compound & symmetry & case & functional & result \\
\hline
Cu3Ga3Se2Te4 & No. 5 & (610) face & r2SCAN+rVV10 & surface energy per unit area 0.54 J/m^2 \\
Mn5O8 & No. 212 & (210) face & r2SCAN+U & surface energy per unit area 1.18 J/m^2 \\
B3C3LiMg & No. 167 & - & HSE06 & calculated band gap 0.34 eV \\
ordered Hf0.5Ti0.5O2 & No. 109 & - & r²SCAN & self-trapped hole (STH) binding energy 0.20 eV; depth of the in-gap state of the self-trapped hole 1.10 eV \\